Calculated properties

Within PBEsol ΔSCF on r2SCAN+rVV10 geometries, a surface Cu atom (bonded to 9 Cu, and to I of the adsorbate; level with the adsorbate-free surface's top heavy atom; one of 5 alike) beside intact adsorbed HfI4 on bare Cu(111) (coverage 1.14 per nm²) (remark: its lab check passed, but had no case like this) is found to have a Cu 2p3/2 core-level binding energy relative to E_F (calibrated against one experimental peak) of 932.67 eV and a Cu 2p3/2 core-level shift with respect to the substrate line of -0.14 eV.
the fifth intermediate in the aqueous cleavage of the Si-N bond of Si(NH2)2F-NHSiH3 (a cluster model of silicon nitride) by HF (6 further explicit waters, etchant at 1 mol/L, associative path; at this point: adduct) was studied in ωB97M-V/SMD//B3LYP-D4, where its Si-N WBO (bond to leaving group) equals 0.49, its IAO charge on the central Si atom equals 1.85 e, its IAO atomic charge on the departing N atom equals -0.95 e and its WBI(Si–O, new bond) equals 0.62.
initially bare diamond(100), with symmetric dimers (2×1), after adsorbing 4.0 F per nm² (1.01 nm² cell) was studied in r2SCAN+rVV10 (remark: r2SCAN+rVV10's magnetism here may be an artefact; this method missed its lab check on level shifts), where its surface-modification-induced change in vacuum level relative to the electrostatic potential at the slab center equals 0.54 eV.
the Rh(acac)(CO)2/CH3CH2I/H2 thermal ALD process for Rh on Rh(111) (doses: 10 Pa for 2 s then 100 Pa for 10 s then 100 Pa for 10 s, with 5 s purges, acac: acetylacetonate) was studied in a mean-field microkinetic model on rev-vdW-DF2 (worse than guessing on published processes) (remark: this model missed its lab check; the model has no sink for the precursor's carbon, so any that stays limits growth; saturation is unsure, as dense layers rebuild the surface; no growth of Rh; that may be false, as this functional puts deposition too far uphill), where its net areal density of Rh atoms added per cycle at 100 °C equals 0.028 atoms/nm².
Within scalar-relativistic r2SCAN, an isolated pair of neutral Ba and Bi atoms (lowest electronic state found) is found to have an energy difference ΔE between the second-lowest and lowest electronic configurations found at a separation of 1.8 Å of 0.57 eV, an energy difference ΔE between the second-lowest and lowest electronic configurations found at a separation of 2.6 Å of 0.56 eV and an energy difference ΔE between the second-lowest and lowest electronic configurations found at a separation of 2.8 Å of 0.09 eV.
Within HSE06, Co_Al in α-Al2O3 [R-3c, No. 167] (remark: this method missed its lab check on levels) is found to have a zero-phonon line for hole capture in charge state -2 of 6.84 eV, a lattice relaxation energy for hole capture by the -2 charge state of 1.15 eV, a ⟨ħω⟩ (h⁺ capture, initial q = -2) of 89 meV, a Huang–Rhys factor S (lower bound, hole capture, q = -2) of 12.9, a classical NMP hole-capture barrier (initial charge state -2) of 7.01 eV and an emission peak energy for radiative hole capture in charge state -2 of 5.69 eV.
Rh3Pb2S2 [R-3m] (r2SCAN structure) was studied in r2SCAN + spin-orbit coupling, where its ballistic conductance per unit area across the (0001) plane equals 0.314 ×10¹⁵ S/m², its ballistic conductance per unit area across the (10-10) plane equals 0.345 ×10¹⁵ S/m², its ballistic conductance per unit area across the (11-20) plane equals 0.344 ×10¹⁵ S/m² and its ballistic conductance per unit area across the (10-11) plane equals 0.347 ×10¹⁵ S/m².
Within HSE06 on r2SCAN+rVV10 geometries, wurtzite GaN with Zn on 25% of the cation sites and Nb on 12.5% of the cation sites (stress-free, one quasi-random Ga30Zn12Nb6N48 cell, lowest unconstrained path found for polarization reversal in 48 formula units) is found to have a calculated band gap (at the transition state) of 2.1 eV.